Calculated properties

We ran SCAN+rVV10 on monoclinic FeNb2O6 (#12) and found that its largest single-site spin moment (m_max) is 3.651 μB. In the lab, FeNb2O6 (Pbcn) shows an ordered moment of 3.87 μB (for Fe, 4.2 K).